Calculated properties

Calculations on CCC* → C2* + C* on Ru/Si-terminated RuSi(110) (CsCl structure) with harmonic transition-state theory on r2SCAN+rVV10//rev-vdW-DF2 (remark: the same calculation in rev-vdW-DF2 missed its lab check on barriers; the barrier may be too low, as DFT didn't follow the whole path) yield a log10 of the forward rate constant in s⁻¹ (200 °C) of -6.4, a log10 of the forward rate constant in s⁻¹ (300 °C) of -2.9, a log10 of the forward rate constant in s⁻¹ (400 °C) of -0.5 and a log10 of the backward rate constant in s⁻¹ (300 °C, per site at unit coverages) of -0.5. Calculations on an O atom (bonded to 2 In and 2 Ga; 2.88 Å from the defect) at interstitial H (charge -1; as a hydroxyl; nearest metals In at 2.6 Å, Zn at 2.6 Å, Ga at 2.7 Å, In at 2.7 Å and In at 2.7 Å) in amorphous InGaZnO4 with LAK on r2SCAN geometries (remark: such values missed their lab check; a learned potential made the glass; metals trap two of the electrons, and in HSE06 such forms are almost never as stable as charge +1) yield a quadrupole coupling C_Q of ¹⁷O of 1.91 MHz. With LAK on r2SCAN geometries, we obtain for an O atom (bonded to 4 In; 2.58 Å from the defect) at an O vacancy holding one H (charge +1; as H on metal; the missing O was bonded to 2 In and 1 Ga; nearest metals In at 1.8 Å, In at 2.0 Å, Ga at 2.8 Å, In at 3.6 Å and Ga at 3.7 Å) in amorphous In-Ga-O with In:Ga = 1:1 (remark: such values missed their lab check; a learned potential made the glass; includes a lasting rearrangement of the glass) a quadrupole coupling C_Q of ¹⁷O of -2.16 MHz. With HSE06 on r2SCAN geometries, we obtain for an In atom (bonded to 6 O; to 5 O without the defect; 3.47 Å from the defect) at interstitial H (charge -1; as H on metal; nearest metals Zn at 1.7 Å, Zn at 1.8 Å, In at 2.2 Å, Zn at 3.3 Å and Zn at 3.3 Å) in amorphous In-Zn-O with In:Zn = 1:1 (remark: such values missed their lab check, which had only other elements; a learned potential made the glass; usually not the lowest form at this charge; includes a lasting rearrangement of the glass) a quadrupole coupling C_Q of ¹¹⁵In of 228 MHz. With RPBE + harmonic transition-state theory on rescaled r2SCAN geometries and vibrations, we obtain for O_i migration in cobalt aluminide (Pm-3m, no. 221) (at 1 bar O2, assuming a dilute solution and no compound formation) (remark: not checked against measurements; run without spin, though r2SCAN would give the crystal moments; the barrier differs much at the rougher settings that chose the path) a log10 of the permeability in atoms/(m s) (100 °C) of 8.6, a log10 of the permeability in atoms/(m s) (400 °C) of 12.6 and a log10 of the permeability in atoms/(m s) (800 °C) of 14.6. Calculations on the activated complex for hydrogen diffusion into the aluminum-terminated (110) face of Al3Ta (hydrogen coverage 1.4 nm⁻², connecting the most favorable sites at most 2.15 Å and 2.15–4.3 Å beneath the surface) with rev-vdW-DF2 yield a vibrational frequency of H in the fixed host (lower of two modes across the path) of 1304 cm⁻¹ and a vibrational frequency of H in the fixed host (higher of two modes across the path) of 1483 cm⁻¹. Calculations on amorphous SiO2 of ordinary density, built by bond switching (over 5 cells of 108 atoms) with r2SCAN+rVV10 (remark: the glass is a bond-switching model) yield a calculated median gap at Γ with tail states of 6.28 eV. Calculations on the gas-phase reaction V(OEt)4 → V(OH)(OEt)3 + C2H4 with transition-state theory on ωB97M-V//PBE0-D3(BJ) (remark: not checked against measurements) yield a log10 of the high-pressure rate constant in s⁻¹ (200 °C) of -15.4, a log10 of the high-pressure rate constant in s⁻¹ (300 °C) of -10.3 and a log10 of the high-pressure rate constant in s⁻¹ (400 °C) of -6.7. With PBE0-D3(BJ), we obtain for the gas-phase reaction TeH(NiPr2) → TeH2 + iPrN=CMe2 (remark: not checked against measurements) a reaction enthalpy at 298 K of 18.8 kJ/mol and a reaction entropy at 298 K and 1 bar of 177 J/(mol K). With r2SCAN ΔSCF on r2SCAN+rVV10 geometries, we obtain for a surface Ti atom (bonded to 2 H and 8 Si, and to C of the adsorbate; level with the adsorbate-free surface's top heavy atom) beside intact adsorbed Pt(MeCp)Me3 on TiSi2(001) (Strukturbericht C54, clean surface) (adsorbate coverage of 0.64 per nm²) (remark: its lab check passed, but had no case like this; the thin slab distorts; the surface is metastable, as it has a lower form; partly dissociated, with a bond stretched by over 18%; at best metastable, as a reacted form is lower) a core-level Ti 2p3/2 binding-energy shift (relative to the substrate's own line) of 0.67 eV, an initial-state part of the Ti 2p3/2 shift (relative to the substrate's own line) of 1.02 eV and a final-state (screening) part of the Ti 2p3/2 shift (relative to the substrate's own line) of -0.35 eV. With scalar-relativistic CCSD(T), we obtain for the Xe + Xe system (two neutral atoms in free space) (lowest state identified, atoms colliding head-on, vs. initial relative kinetic energy) (remark: the same calculation in r2SCAN missed its lab check on noble gases' repulsion below 80 eV) a distance of closest approach (at 1 eV) of 3.015 Å, a distance of closest approach (at 3 eV) of 2.650 Å, a distance of closest approach (at 10 eV) of 2.218 Å, a distance of closest approach (at 30 eV) of 1.808 Å, a distance of closest approach (at 100 eV) of 1.380 Å and a distance of closest approach (at 300 eV) of 1.050 Å. Calculations on the gas-phase ion-pair formation e⁻ + MoOCl(OEt) → MoOCl⁻ + OEt⁺ (rearranged) + e⁻ with CCSD(T)//ωB97X-D3(BJ) (remark: not checked against measurements; some of this molecule's thresholds have a large triples correction; a ground state's spin is unsure) yield a thermochemical threshold energy at 0 K of 8.98 eV. Calculations on a F–vacancy defect pair (F_O–V_O) in baddeleyite-type hafnia (charge -1, on the O site with 4 Hf at 2.14 to 2.25 Å and the O site with 3 Hf at 2.04 to 2.14 Å, atom: F with 3 Hf at 2.11 to 2.25 Å and 4 O at 2.52 to 2.73 Å, part of the defect) with PBEsol ΔSCF on r2SCAN geometries (remark: such values missed their lab check, which had only other elements) yield a core-level F 1s binding-energy shift (relative to F on O's site at charge +1) of -0.68 eV. With DFT (PBEsol), we obtain for aluminum- and fluorine-doped tetragonal HfO2 (space group P42/nmc) with Al on 3.12% of the cation sites and F on 1.56% of the anion sites (no applied stress, one SQS realization with cell contents Hf31AlO63F) (remark: not checked against measurements; the tetragonal cell is distorted, and is tetragonal only on average; the atoms moved further after the cell was relaxed, which leaves some stress) a shortest edge of the pseudocubic cell of 5.042 Å, a middle edge of the pseudocubic cell of 5.042 Å and a longest edge of the pseudocubic cell of 5.173 Å. Calculations on the 3C polytype of SiC (F-43m) with bismuth substituting for 3.12% of the carbon at a dopant density of 1.5×10²¹ cm⁻³ (periodic dopants in the neutral charge state, lattice vectors of the r2SCAN-relaxed undoped host, spin-orbit effects omitted) with HSE06 on r2SCAN geometries (remark: not checked against measurements) yield a Fermi level above the conduction band edge (undoped host with as many electrons in jellium) of 0.668 eV. Calculations on the gas-phase reaction MoO2Br2 + Si(NH2)4 → MoO(NHSi(NH2)3)(OH)Br2 (second reactant: a molecular model of an amino group; surface modeled: silicon nitride) with r2SCAN-D4//ωB97X-D3(BJ) (ωB97X-V for some structures) (remark: not checked against measurements; the new group bends back onto the metal, which a surface may not allow) yield a reaction enthalpy at 298 K of -32.3 kJ/mol. With RPBE//rev-vdW-DF2, we obtain for NH3 adsorbed on Al/Rh-terminated RhAl(110) (remark: the same calculation in rev-vdW-DF2 missed its lab check) an adsorption energy (negative if bound) of -0.44 eV. Calculations on HfGa intermetallic (Pbcm, no. 57) (r2SCAN-relaxed structure, c < b < a) with LAK yield a product ρλ of resistivity and mean free path (constant mean free path, along a) of 79.8 ×10⁻¹⁶ Ω m², a product ρλ of resistivity and mean free path (constant mean free path, along b) of 28.0 ×10⁻¹⁶ Ω m², a product ρλ of resistivity and mean free path (constant mean free path, along c) of 18.2 ×10⁻¹⁶ Ω m² and a product ρλ of resistivity and mean free path (constant mean free path, from the conductivity's mean over directions) of 29.1 ×10⁻¹⁶ Ω m². With r2SCAN+rVV10, we obtain for SiH2(NEt2)2 adsorbed on hydroxylated rutile SnO2(110), with 4.7 terminal OH and 4.7 bridging OH per nm² (coverage 0.58 per nm², reacted: SiC8H23N2 (with H from the surface, on O)) (remark: not checked against measurements; depends on the slab's thickness; other products may be lower) a reactive adsorption energy from the gas (negative if exothermic) of -1.19 eV. With optB88-vdW//r2SCAN+rVV10, we obtain for the reaction C3H9Si* + H2 → C3H10Si + H* at a full inhibitor layer of chlorotrimethylsilane (bound by SiMe3Cl + H* → SiC3H9* + HCl; 2.7 per nm²) on a-Al2O3 (7.2 OH/nm²) (1.11 nm² of surface per supercell) (remark: r2SCAN+rVV10 missed its lab check on layers' densities and losses; one patch of a glass that a learned potential made; the slab has a lower form) an activation barrier (from the adsorbed state) of 2.37 eV, a transition-state energy (relative to the separated reactants) of 2.26 eV, a reaction energy (from the separated reactants to the adsorbed products) of 1.04 eV, a reaction energy (from the separated reactants to the separated products) of 1.53 eV and a desorption energy of the gaseous product of 0.49 eV. With r2SCAN meta-GGA, we obtain for an O atom (bonded to 1 In, 2 Ga and 1 Zn; 3.02 Å from the defect) at an O vacancy (charge +2; the missing O was bonded to 1 In and 2 Ga; nearest metals Ga at 2.2 Å, In at 2.6 Å, Ga at 3.0 Å, Zn at 3.4 Å and In at 3.5 Å) in a-InGaZnO (In:Ga:Zn = 1:3:2) (remark: not checked against measurements; a learned potential made the glass; includes a lasting rearrangement of the glass; without the cell's charged background, about 0.2 eV higher per unit of positive charge; with the core hole its sign may differ) an initial-state O 1s binding-energy shift (relative to its element's mean in the defect-free film) of 0.60 eV and an initial-state O 1s binding-energy shift (relative to the same atom without the defect) of -0.06 eV. With HSE06 hybrid DFT, we obtain for La,Y-codoped t-ZrO2 (P42/nmc) with 6.25% La and 6.25% Y on the cation sublattice and 3.12% of O sites vacant for charge compensation (no applied stress, one SQS realization with cell contents Zr28La2Y2O62) (remark: the same calculation in r2SCAN+rVV10 missed its lab check) a mean static permittivity (at fixed strain) of 37.6, a lowest principal static permittivity (at fixed strain) of 24.4, a middle principal static permittivity (at fixed strain) of 37.3 and a highest principal static permittivity (at fixed strain) of 51.1. Calculations on hydrogen loss from EtCp on Ru(10-11) (EtCp_ad → cyclo[C(CHCH3)CHCHCHCH]_ad + H_ad) with harmonic transition-state theory on RPBE//rev-vdW-DF2 yield a log10 of the forward rate constant in s⁻¹ (200 °C) of 13.0, a log10 of the forward rate constant in s⁻¹ (300 °C) of 13.1, a log10 of the forward rate constant in s⁻¹ (400 °C) of 13.1 and a log10 of the backward rate constant in s⁻¹ (300 °C, per site at unit coverages) of 7.6. With RPBE//rev-vdW-DF2, we obtain for dissociation of adsorbed SiBr3I into SiBr3* and I* on Si-terminated NbSi2(10-12) an energy of the transition state relative to the gas-phase reactant of 0.50 eV.